Simulation summary

| crystal | space group | theory | remark | E_form [eV/atom] |
|---|---|---|---|---|
| SnCdS2 | R-3m | N12 | - | -0.37 |
| Ga4B2N4AsP | Cm | rSCAN | doubtful: it includes the strain energy of another functional's geometry | -0.45 |
| Cs2H2FCl3 | Fmm2 | GGA-PBEsol | - | -1.61 |
| YLuCo2C2 | Fmmm | MACE-MPA-0 (machine-learned potential) | - | -0.37 |
| YMn2Ga2C | P4/mmm | MACE-MPA-0 (machine-learned potential) | - | -0.42 |
| Cd3PbSTe3 | P3m1 | r²SCAN | - | -0.51 |
| LiSr2NSe | P4/mmm | TPSS | - | -1.18 |
| LaInS2 | R-3m | HSE | - | -1.57 |
| In2SnS | I-42d | r²SCAN | - | -0.31 |
| KCdYF6 | P312 | HSE | - | -3.31 |
| Sr2SnS4 | P2_1/m | DFT-LDA | - | -1.57 |
| SnGeSi2O8 | Cmmm | GGA-PBEsol | - | -2.17 |